First-principles data

Compound & Case & Theory & Remark & Result \\
\hline
B substituting for Si at the (211) twin boundary in C11b WSi2 & substituting on the most open Si site, one solute atom per 0.85 nm² & r2SCAN meta-GGA & not checked against measurements & segregation energy from a substitutional site in bulk WSi2 (negative if bound) -0.14 eV \\
InMe3 adsorbed on fluorinated MgO(111), with 13.1 bridging F per nm² & adsorbed as the whole molecule, 1.09 per square nanometre & HSE06-D3//r2SCAN+rVV10 & not checked against measurements & adsorption energy (negative if bound) -0.68 eV \\
an O vacancy near the interface of monoclinic ZrO2(001) on amorphous SiO2 & 3.5 Å into the monoclinic ZrO2 from interface 2, at a site bonded to 3 Zr & HISS & one site in one model; a nearby site is lower; a lower state of another sort isn't counted; the same calculation in HSE06 missed its lab check & transition level above valence band of monoclinic ZrO2 (+1/0) 4.74 eV \\
non-passivated (11-20) surface of 4H-SiC & O atom (bonded to H and C) of intact adsorbed acetylacetone (enol), at a coverage of 0.93/nm² & r2SCAN ΔSCF on r2SCAN+rVV10 geometries & at best metastable, as a reacted form is lower & core-level O 1s binding energy (from the vacuum level of the adsorbate-free surface, calibrated to one measured line) 536.93 eV \\